Computed values

| formula | case | functional | remark | shortest Cr-O distance from the solute [Å] | shortest Cr-Ru distance from the solute [Å] | Bader charge of the Cr solute [e] | Hirshfeld magnetic moment of the Cr solute [μB] | Voronoi volume of the Cr solute [Å³] |
|---|---|---|---|---|---|---|---|---|
| Cr at the coincidence interface of Ru(0001) with O-terminated α-quartz SiO2(0001) | most stable site, one solute atom per 0.82 nm², matched at 13:4 surface cells, rotated by 13.9°, SiO2 strained by -0.9% and -0.9% | r²SCAN | an idealized interface, with no sites tried inside the SiO2 | 1.90 | 2.49 | 1.51 | 2.89 | 11.2 |